Simulation summary

With r2SCAN+U, we obtain for Sr2PbPuO6 [P21/c, no. 14] a Vzz(Sr) of -6.01 ×10²¹ V/m², an EFG asymmetry parameter η at the Sr site of 0.79, an absolute value of eQV_zz/h at the strontium nucleus of 44.4 MHz, a highest-frequency Sr NQR line of 7.00 MHz, a Vzz(Pb) of 6.54 ×10²¹ V/m² and an EFG asymmetry parameter η at the Pb site of 0.98.
With r2SCAN+U, we obtain for Li4SrCu3F12 [Im-3, no. 204] an average volume per atom of 10.2 Å^3/atom.
Calculations on Mg14NiCoO16 [Pmmm, no. 47] with r2SCAN+U yield a modulus of rigidity (G) of 130 GPa, a Young's modulus of elasticity of 311 GPa, a ν of 0.20, a mass per unit volume of 3.98 g cm⁻³, a bulk modulus (K) of 171 GPa and a universal elastic anisotropy (AU) of 0.11.
Calculations on Mg8Ga2Al [Immm, no. 71] with DFT (r2SCAN) (remark: metallic, and in good metals electrons carry most of the heat) yield a Pugh's ductility index (B/G) of 2.71, a longitudinal wave velocity of 5.16 km/s, a transverse sound velocity of 2.57 km/s, an average acoustic velocity of 2.88 km/s, a Debye temperature of 313 K and a minimum phonon thermal conductivity of 0.76 W/(m K).
With r2SCAN+rVV10, we obtain for C2H8Cl3CuN [P-1, no. 2] a second-order elastic constant C24 of -6.2 GPa, a second-order elastic constant C25 of -0.4 GPa, a second-order elastic constant C26 of 0.4 GPa, a second-order elastic constant C34 of 0.7 GPa, a second-order elastic constant C35 of 0.4 GPa and a second-order elastic constant C36 of -0.4 GPa.
With r2SCAN+U, we obtain for PbFe3(CO3)4 [C2, no. 5] a Vzz(Pb) of -9.58 ×10²¹ V/m² and an EFG asymmetry parameter η at the Pb site of 0.01.
Calculations on RbCrUO6 [P21/c, no. 14] with r2SCAN+U yield a U 5f PDOS per atom integrated over occupied states of 2.5, a barycentre of the filled part of the U 5f band referenced to the valence band edge Ev of -2.29 eV, an O 2p PDOS per atom integrated over occupied states of 4.6 and a barycentre of the filled part of the O 2p band referenced to the valence band edge Ev of -2.99 eV.
Calculations on Sr2Fe(CO3)F5 [P21/c, no. 14] with r2SCAN+U yield a maximum integrated spin magnetization within an atomic sphere of 4.04 Bohr magnetons and a stabilization energy of the best altermagnetic state over the best competing magnetic state of -0.4 meV per magnetic atom.
Calculations on Co5NiGa6 [Cmmm, no. 65] with DFT (r2SCAN) yield an average volume per atom of 11.8 Å^3/atom.
With DFT (r2SCAN), we obtain for CaAg2Al [Pnma, no. 62] an optical absorption per unit volume of a small spherical particle in water between 400 and 700 nm of 20 μm²/μm³ and an optical absorption per unit volume of a small spherical particle in water between 700 and 1350 nm of 4.1 μm²/μm³.
With DFT (r2SCAN), we obtain for TiSn(BO3)2 [R-3, no. 148] a distance to the convex hull of 66 meV atom⁻¹, a cohesive energy of 6.24 eV atom⁻¹, a mass per unit volume of 4.24 g cm⁻³ and a DFT+SOC formation energy of -2.495 eV atom⁻¹.
With DFT (r2SCAN), we obtain for Mg4Pt2In3 [C2/m, no. 12] an imaginary dielectric function ε2 (interband only) at 0.5 eV of 76, an imaginary dielectric function ε2 (interband only) at 0.75 eV of 62, an imaginary dielectric function ε2 (interband only) at 1 eV of 41, an imaginary dielectric function ε2 (interband only) at 1.25 eV of 34, an imaginary dielectric function ε2 (interband only) at 1.5 eV of 30 and an imaginary dielectric function ε2 (interband only) at 2 eV of 19.
With DFT (r2SCAN), we obtain for Ca6In5Ge [Cmmm, no. 65] an imaginary dielectric function ε2 (interband only) at 3 eV of 9.2 and an imaginary dielectric function ε2 (interband only) at 5 eV of 4.8.
With DFT (r2SCAN), we obtain for Ti2Zn [Cmcm, no. 63] a mean ε2 over 800–2500 nm (interband only, no Drude term) of 44.
With DFT (r2SCAN), we obtain for Ba2Au6AlSi [Immm, no. 71] a first-neighbor distance r(Au–Si) of 2.47 Å, a first-neighbor distance r(Au–Al) of 2.53 Å and a first-neighbor distance r(Ba–Au) of 3.46 Å.
Calculations on La5AuIn2 [Pbam, no. 55] with DFT (r2SCAN) yield a total DOS at the Fermi energy calculated with SOC of 1.05 per eV per atom.